At the GGA-PBEsol level, a kink in the close-packed type-B ledge, whose riser is a triangular microfacet, on the (111) surface of nickel (Ni) (Fm$\bar{3}$m) (unreconstructed, from the vicinal (9 11 5) surface with kinks 6.1 Å apart and terraces 7.1 Å wide) shows a drop in kink creation energy on geometry optimisation of 14 meV and a broken-bond count per kink (kinked minus straight step, neighbour cut-off 2.94 Å) of 1.